First-principles data

[MS1] Ca-Ag-In compound Ca2AgIn (Pmma), (100) surface plane, 10.5 Å film (remark: doubtful: it includes the strain energy of another functional's geometry): surface energy per unit area = 0.61 J m⁻²
[BEEF-vdW] MgLu2TiO6 (magnesium lutetium titanium oxide) (R-3), (11-20) surface plane, 10.9 Å film: conduction band minimum below the vacuum level = 3.12 eV
[HSE06] W-Al compound WAl5 (P6322), substitutional arsenic impurity at the aluminum site (site 3 of 3), 2.5% As: density of states within about 0.4 eV of the Fermi energy = 0.176 states/eV per atom
[HSE06] Tl5Br4I (C2/m): a = 16.00 angstrom, length of lattice vector b = 4.826 angstrom, unit-cell parameter c = 11.83 angstrom, density = 6.134 g cm⁻³, average nearest-neighbor distance ⟨dNN⟩ = 3.381 angstrom, cell angle beta (conventional cell) = 119.5 deg
[HSE06] Hg3Zn4S7 (mercury zinc sulfide) (I-4m2), neutral sulfur vacancy defect (site 3 of 4), 28-atom cell, from the pure elements (remark: doubtful: it includes the strain energy of another functional's geometry): formation enthalpy = 2.01 eV
[BEEF-vdW] Nb3Ge (niobium-germanium) (Cmcm): density of states within about 0.4 eV of the Fermi energy = 0.696 states/eV per atom
[r²SCAN+rVV10] In2PAs (Cm): computed largest gap near EF = 0.489 eV, computed occupied-unoccupied gap = 0.489 eV
[HSE06] Mg-Sc-Au-Zn compound Mg3Sc2Au2Zn (P-4m2), neutral scandium vacancy defect, 32-atom cell, from the pure elements (remark: doubtful: it includes the strain energy of another functional's geometry): formation enthalpy = 0.89 eV
[rVV10] Bi3SbSTe5 (Cm), neutral bismuth-on-tellurium antisite (site 2 of 5), 30-atom cell: mean radial shift ⟨Δr⟩ of the defect's first neighbours (negative if inward) = -0.024 angstrom, largest displacement of a host atom = 0.093 angstrom
[SG4] Hf2TaAu (P4/mmm), (110) surface, 9.5 Å film (remark: doubtful: it includes the strain energy of another functional's geometry): surface energy per unit area = 2.05 J m⁻²
[r2SCAN] SnCd2SiAs4 (I-42m), neutral silicon vacancy defect, 32-atom cell: density of states within about 0.4 eV of the Fermi energy = 0.340 states/eV per atom
[r2SCAN] BaSc2Te4 (barium scandium telluride) (Cmcm), substitutional zirconium impurity at the scandium site, 1 in 8: a = 4.351 angstrom, length of lattice vector b = 14.06 angstrom, unit-cell parameter c = 14.80 angstrom, mean distance between the dopant and its 6 nearest neighbours = 2.941 angstrom, relative change in volume per atom = -0.409 %
[MGGAC] BiAs5Sb2Se4Te8 (Pm): conduction-band effective mass = 0.21 m_0
[r2SCAN] La5Ir2 (C2/c), (001) surface, 7.3 Å film: density of states within about 0.2 eV of the Fermi energy = 1.005 states/eV per atom
[HSE06] Ti-W-Ir compound Ti3WIr2, (110) film, about 9 Å thick ({110} on the underlying cubic axes), with Ni for the outermost Ir: workfunction = 4.35 eV
[HISS] HoOH (F-43m), (110) surface plane, 3.7 Å film: computed band-gap energy = 4.75 eV
[vdW-DF-cx] hexagonal lithium manganese borate (remark: not the ground state): largest single-site spin moment (m_max) = 4.428 Bohr magnetons
[MS0] Zr2C (dizirconium carbide) (R-3m), (10-11) surface plane, 11.3 Å film (remark: doubtful: it includes the strain energy of another functional's geometry): surface energy per unit area = 2.21 J m⁻²
[HSE06] Ir-Cu-Al compound Ir2Cu3Al3 (P3m1), (11-20) surface plane, 4.2 Å film: density of states within about 0.2 eV of the Fermi energy = 0.339 states/eV per atom
[OFR2] Mg-La-Sn compound MgLa2Sn9 (P4/mmm): density of states within about 0.4 eV of the Fermi energy = 0.507 states/eV per atom
[PBEsol] Sr-Ca-Mg compound SrCa4Mg (P4/mmm) (remark: without LO-TO splitting): highest phonon wavenumber at q = 0 (without LO–TO splitting) = 196 cm⁻¹
[vdW-DF] Sc-Au-Cu-Zn compound Sc3Au2CuZn3 (P-62m) (remark: doubtful: it includes the strain energy of another functional's geometry): formation enthalpy = -0.55 eV/atom
[r²SCAN+D3(BJ)-ATM] Sr2GeO4 (strontium orthogermanate) (Fddd), (010) surface plane, 13.0 Å film: ionisation energy = 5.44 eV
[HSEsol] Y-Sc-Ag-Cu compound YScAgCu (P4mm), (110) surface plane, 7.2 Å film: computed band-gap energy = 0.00 eV
[HSE06] Sn2SSe (R3m), substitutional indium impurity at the tin site (next to 3 S), 1 in 14: computed largest gap near EF = 0.360 eV, computed occupied-unoccupied gap = 0.000 eV
[r2SCAN] ScFe6Ge4 (scandium iron germanide) (R-3m), (0001) surface plane, 19.6 Å film (remark: not the ground state): average nearest-neighbor distance ⟨dNN⟩ = 2.528 angstrom, film thickness (nucleus to nucleus) = 19.00 angstrom, minimum distance between any two atoms = 2.483 angstrom
[PBEsol] Ba2Ca2PBiO (I4mm), neutral barium vacancy defect (14-fold site), 35-atom cell (remark: doubtful: the moment doesn't fit the electron count, so bands are partly filled on this k-mesh): total spin magnetic moment of the cell = 0.522 Bohr magnetons, largest single-site spin moment (m_max) = 0.101 Bohr magnetons
[PET-OMat-S (machine-learned potential)] Ti2MoAl3 (Cmmm): B0 = 130 GPa
[vdW-DF2] ZnCd4STe4 (R3m), (11-20) surface plane, 6.6 Å film: computed band-gap energy = 1.25 eV
[TASK] Sn3Pb4S6Se (Cm): computed largest gap near EF = 1.096 eV, computed occupied-unoccupied gap = 1.096 eV
[HISS+SOC] Sn2PbSe2Te (P3m1), (11-20) surface plane, 4.3 Å film: computed band-gap energy = 1.64 eV
[PBEsol] ZrNbO4 (zirconium niobium oxide) (C2/m): mean atomic volume = 13.8 A^3/atom